Calculated properties

formula; symmetry; method; result
RaTcF6; R-3m; r2SCAN shifted to the HSE06 gap; "energy at which direct absorption first reaches 1 per micrometre 4.46 eV; computed absorption onset relative to the band gap 0.16 eV; energy at which direct absorption first reaches 10 per micrometre 7.29 eV; direct absorption coefficient at 589 nm 0.00 per μm; theoretical maximum power conversion efficiency of a 0.5 μm thick solar cell from direct absorption 0.0 %"
In4Sn2Bi5; C2/m; r2SCAN+rVV10; DOS(EF) (with SOC) 0.42 per eV per atom